Computed values

According to hybrid DFT (HSE06), AlNbO4 (space group Cmmm) has a computed band gap of 3.0 eV.

At the linear response in r²SCAN level, ScTiN₂ (space group R-3m, No. 166) shows an electron-phonon coupling λ of 0.45.